{"formula": "LaFeN2", "sg": "P3121, No. 152", "case": "at 600 K", "xc": "DFT (r2SCAN)", "median free path of the heat carriers [nm]": 40, "median group velocity of heat-carrying phonons [km/s]": 3.0, "median τph (heat carriers) [ps]": 13}
{"formula": "ZnMo2O7", "sg": "P21, No. 4", "case": "CB electrons", "xc": "r²SCAN + SOC", "remark": "The electrons are so heavy that they may hop rather than move in bands, which the calculation assumes", "thermopower at 900 K for a doping level of 1e+18 cm⁻³ [uV/K]": -860, "thermopower at 900 K for a doping level of 1e+19 cm⁻³ [uV/K]": -662, "thermopower at 900 K for a doping level of 1e+20 cm⁻³ [uV/K]": -463, "thermopower at 900 K for a doping level of 1e+21 cm⁻³ [uV/K]": -265}
{"formula": "CaLaGaO4", "sg": "Pnma, No. 62", "xc": "DFT (r2SCAN)", "mass-specific isochoric heat capacity at 298 K [J/(g K)]": 0.451}
{"formula": "Eu2BN2Br", "sg": "R-3m", "xc": "DFT (r2SCAN)", "V/N [A^3/atom]": 20.7}
{"formula": "MgMnF6", "sg": "R-3, No. 148", "xc": "r²SCAN+U", "V/N [A^3/atom]": 11.7}
{"formula": "ordered In1.5Ga0.5O3", "sg": "Ia-3, No. 206", "xc": "DFT (r2SCAN)", "root-mean-square displacement of In along one axis at 298 K [Å]": 0.062, "root-mean-square displacement of Ga along one axis at 298 K [Å]": 0.066, "root-mean-square displacement of O along one axis at 298 K [Å]": 0.073}
{"formula": "LiGaW2O8", "sg": "P2/c", "case": "electrons", "xc": "HSE06 + SOC", "thermopower at 300 K for a doping level of 1e+18 cm⁻³ [uV/K]": -696, "thermopower at 300 K for a doping level of 1e+19 cm⁻³ [uV/K]": -498, "thermopower at 300 K for a doping level of 1e+20 cm⁻³ [uV/K]": -302, "thermopower at 300 K for a doping level of 1e+21 cm⁻³ [uV/K]": -126}
{"formula": "sibirskite (CaBO2(OH))", "case": "at 300 K", "xc": "DFT (r2SCAN)", "upper cut-off frequency enclosing 50% of the integrated spectral thermal conductivity κ(ω) for 100 nm grains [cm-1]": 91, "upper cut-off frequency enclosing 90% of the integrated spectral thermal conductivity κ(ω) for 100 nm grains [cm-1]": 223}
{"formula": "AlSiSe3", "sg": "P-31m", "case": "electrons", "xc": "HSE06 + SOC", "thermopower at 900 K for a doping level of 1e+18 cm⁻³ [uV/K]": -498, "thermopower at 900 K for a doping level of 1e+19 cm⁻³ [uV/K]": -314, "thermopower at 900 K for a doping level of 1e+20 cm⁻³ [uV/K]": -200, "thermopower at 900 K for a doping level of 1e+21 cm⁻³ [uV/K]": -128}
{"formula": "KCa(CO3)F", "sg": "P-6m2, No. 187", "xc": "DFT (r2SCAN)", "energy above the convex hull [meV/atom]": 0.0, "E_coh [eV atom⁻¹]": 5.47, "ρ [g/cm3]": 2.64}
{"formula": "InO", "sg": "I4/mmm, No. 139", "xc": "DFT (r2SCAN)", "root mean square atomic displacement (In, ∥ c, 298 K) [Å]": 0.079, "r.m.s. amplitude of thermal vibration of In transverse to the c-axis at T = 298 K [Å]": 0.092, "root mean square atomic displacement (O, ∥ c, 298 K) [Å]": 0.106, "r.m.s. amplitude of thermal vibration of O transverse to the c-axis at T = 298 K [Å]": 0.089}
{"formula": "Sr6YFe(BO3)6", "sg": "R-3, No. 148", "xc": "r²SCAN+U", "root-mean-square displacement of Sr along one axis at 298 K [Å]": 0.084, "root-mean-square displacement of Y along one axis at 298 K [Å]": 0.073, "root-mean-square displacement of Fe along one axis at 298 K [Å]": 0.070, "root-mean-square displacement of B along one axis at 298 K [Å]": 0.077, "root-mean-square displacement of O along one axis at 298 K [Å]": 0.092}